First-principles data

When a V_Al^{×} center (site 1 of 2) in orthorhombic PdAl3 [Pnma, No. 62] (32-atom supercell, Pd-rich conditions) is calculated with optB88-vdW (remark: doubtful: it includes the strain energy of another functional's geometry), the formation energy is 0.33 eV.

We ran HISS on a P_Si center in a sheet of silicon carbide (P doping level: 2.78%) and found that its theoretical largest energy gap near the Fermi level is 2.337 eV, its theoretical electronic gap between occupied and empty levels is 1.187 eV, its net μ_spin per cell is 1 Bohr magnetons and its highest spin magnetic moment among all atomic sites is 0.176 Bohr magnetons.

We ran DFT-r2SCAN on a (010)-cut slab of TiV6Mo5 (approx. thickness: 13 Å, orientation: {110} (parent cubic basis)) and found that its work function is 4.77 eV.

When the (100) face of orthorhombic CsO2Cl [Cmcm, No. 63] (film thickness 16.2 Å) is calculated with DFT-r2SCAN, the mean NN distance is 1.952 Å, the film thickness measured between the outermost atomic centers is 15.54 Å and the shortest interatomic distance d_min is 1.558 Å.